First-principles data

r²SCAN with hybrid band edges gives the amorphous Si0.8Zr0.2O2–Ga2AsSb interface (remark: a learned potential made the glass; this method failed its lab check) a ΔE_c (insulator minus the semiconductor) of 3.943 eV and a ΔE_v (barrier for holes from the semiconductor into the insulator) of 4.633 eV.
r²SCAN+rVV10 predicts that the Zr3Te (110)/MnSe (100) interface (remark: this method failed a lab check: work of separation) has a work of interfacial separation of 2.24 J m-2.
r2SCAN meta-GGA predicts that phosphorus replacing silicon at the interface between HfSi2(010) and Si(001) (2D concentration of 1.69×10¹⁴ atoms per cm²) (remark: the contact is strongly strained; an idealized interface; this method failed its lab check) has a relative energy when substituting for Si in the bulk-like region of Si (main interface site = 0) of 0.71 eV, a relative energy (Si site in the 7th atomic layer of Si vs. main interface site) of 0.69 eV, an energy change on moving the impurity from the main interface site to a substitutional site in the third atomic layer of Si of 0.48 eV, an energy of the substitutional solute in the first atomic layer on the Si side, relative to the primary interface site of 0.17 eV, a solute energy relative to the main interface site (substituted for Si, second atomic layer on the HfSi2 side) of 0.11 eV and an energy relative to the main interface site (Si site, third atomic layer of HfSi2) of 0.00 eV.
r²SCAN+rVV10 predicts that the hexagonal YSi2 (10-11)/PtSb (10-10) interface has a work of interfacial separation of 1.37 J m-2, a minimum atom–atom distance between film and substrate of 2.30 Å and a contact potential difference of -0.50 eV.
r²SCAN+rVV10 with HSE06 band edges predicts that rhombohedral Ga2O3 (01-12) covered by ZrSi2 (010) (remark: this method failed a lab check: a barrier's change between two metals on one substrate) has an electron Schottky barrier of 0.90 eV and a hole Schottky barrier of 3.73 eV.
r²SCAN+rVV10 gives P-3m1 PtSe2(0001) on Pm-3m RbHgF3(100) (remark: this method failed a lab check: work of separation) a work of interfacial separation of 0.57 J m-2.
r²SCAN+rVV10 with HSE06 band edges gives YOF (0001) with a WS2 (0001) overlayer an E_v(film) - E_v(substrate) of 1.90 eV and an E_c(film) - E_c(substrate) of -3.25 eV.
r²SCAN+rVV10 gives the TaB2 (10-11)/AgGaS2 (101) interface (remark: this method failed a lab check: work of separation) a work of interfacial separation of 1.34 J m-2.
r2SCAN meta-GGA predicts that a film of CuNi on amorphous HfO2 (remark: a learned potential made the glass) has a work function of the metal surface exposed by separating the interface of 4.433 eV and a work of separation W_sep without relaxation of 1.555 J m-2.
r²SCAN+rVV10 predicts that the Co (0001)–YPO4 (100) interface (remark: this method failed a lab check: a work of adhesion's change between two substrates) has a work of separation (WoS) of 0.91 J m-2, an adhesion energy W_ad (capped at twice the metal's surface energy) of 0.91 J m-2 and a contact angle of 130 degrees.
r²SCAN+rVV10 predicts that the cubic CdSe (110)/ZnTe (110) interface has a work of separation (WoS) of 0.94 J m-2, a d_min across the interface of 2.44 Å and an interfacial dipole of -0.03 eV.
r2SCAN meta-GGA predicts that MoRh3/GaN (0001) has an areal energy density of the interface of 1.38 J m-2.
r²SCAN+rVV10 with HSE06 band edges predicts that a vertical WSi2N4/In2Se3-tet heterostructure of monolayers has an E_c(top layer) - E_c(bottom layer) of 1.015 eV.
r²SCAN+rVV10 with HSE06 band edges gives LiI (100) covered by HoS (100) (remark: this method failed a lab check: a barrier's change between two metals on one substrate; 4f levels left out) an electron Schottky barrier of 0.66 eV and a hole Schottky barrier of 4.31 eV.
r²SCAN+rVV10 with HSE06 band edges predicts that Cmcm La3TaO7(110) on P41212 SiO2(100) has an E_v(film) - E_v(substrate) of 1.97 eV and an E_c(film) - E_c(substrate) of -0.65 eV.
r²SCAN+rVV10 gives the NiAl (110)/AgGaS2 (101) interface (remark: this method failed a lab check: work of separation) a work of interfacial separation of 1.42 J m-2.
dielectric-dependent PBE0 gives amorphous Al0.5Ti0.5O1.07N0.46 on GaN (remark: a learned potential made the glass) a computed E_g of the dielectric of 4.099 eV.
r2SCAN meta-GGA gives YZn on AlGaN2(0001) an areal energy density of the interface of 0.07 J m-2.
HSE06 + SOC gives AlN/Al0.0625Ga0.9375N on Al0.0625Ga0.9375N(0001) (remark: this method failed a lab check: barrier for holes) an E_v(first layer) - E_v(second layer) of -0.467 eV.
r2SCAN meta-GGA predicts that Ni4B3/Ge (111) has an areal energy density of the interface of 0.92 J m-2.
r²SCAN+rVV10 predicts that the HfRu (110)/NaMgF3 (001) interface has a minimum atom–atom distance between film and substrate of 2.10 Å and an interfacial dipole of 1.31 eV.
r²SCAN with hybrid band edges gives the amorphous Ga0.9Sc0.1O1.5–GaN interface (remark: a learned potential made the glass; this method failed a lab check: barrier for electrons) a ΔE_c (insulator minus the semiconductor) of 0.612 eV.
r²SCAN+rVV10 predicts that the TiSi2 (010) (Cmcm)/ScBO3 (10-14) interface has a minimum atom–atom distance between film and substrate of 2.00 Å and an interfacial dipole of 0.84 eV.
r²SCAN+rVV10 gives the MnPt (101)/BeSiN2 (100) interface a minimum atom–atom distance between film and substrate of 1.96 Å and an interfacial dipole of -0.03 eV.